| formula | symmetry | system | functional | γ_surf [J m-2] |
|---|---|---|---|---|
| Li2MnTeO6 | #5 | (100)-oriented surface, 7.1 Å slab | r2SCAN | 1.34 |